Calculated properties

Calculations on neutral H in an interstitial position in Cd₂HgTe₃ (P3m1, no. 156) (36-site supercell) with vdW-DF3-opt2 yield a theoretical gap between filled and empty levels of 0.000 eV. Calculations on an In atom occupying a Sn lattice site in AgSnAsTe₃ (P2₁/m, no. 11) (1 out of 4) with MVS yield a theoretical gap between filled and empty levels of 0.000 eV. Calculations on a neutral vacant Sn site (site 1 of 2) in RbKSn₂Bi₂ (P3m1, no. 156) (24-site supercell) with HSE06 yield a theoretical gap between filled and empty levels of 0.000 eV. Calculations on In₂S₂Se (C2/c, no. 15) with LDA yield a theoretical gap between filled and empty levels of 0.000 eV. Calculations on As substituting for O in Cs3TeO4F (P-43m) (1 in 16) with DD-r2SCANH yield a theoretical gap between filled and empty levels of 2.133 eV, a net spin moment of the cell of 1 μB and a largest spin moment on one atom of 0.412 μB. With rMGGAC, we obtain for a P atom occupying a S lattice site in Cd₂OS (I-42d, no. 122) (doped with 25% phosphorus) a theoretical gap between filled and empty levels of 0.117 eV. With DD-RSH-CAM, we obtain for As substituting for C in CsAgC2 (P42/mmc) (1 in 16) a theoretical gap between filled and empty levels of 2.138 eV, a net spin moment of the cell of 1 μB and a largest spin moment on one atom of 0.393 μB. With rVV10, we obtain for Pb substituting for Sn (site 4 of 4) in Sn4PtS9Se (Cm) (12.5% Pb) a theoretical gap between filled and empty levels of 0.164 eV. With r2SCAN, we obtain for a Rh atom occupying a W lattice site in hexagonal WSi₂ (1 out of 9) a theoretical gap between filled and empty levels of 0.000 eV. With LDA, we obtain for a Sb atom occupying an As lattice site in RuAsP (P2/m, no. 10) (1 out of 8) a theoretical gap between filled and empty levels of 0.066 eV. With DD-r2SCANH, we obtain for a neutral B vacancy in Mg2ZnBN3 (P63/mmc) (42-atom cell) a theoretical gap between filled and empty levels of 1.968 eV, a net spin moment of the cell of 1 μB and a largest spin moment on one atom of 0.323 μB. Calculations on a P atom occupying an O lattice site (5-fold site) in orthorhombic YVO₃ (1 out of 24) with r2SCAN+rVV10 yield a theoretical gap between filled and empty levels of 0.000 eV.